Simulation summary

DFT (PBE) predicts that YLuO3 (yttrium lutetium oxide) (P6_3/mmc) has a ΔE_f of -3.48 eV atom⁻¹.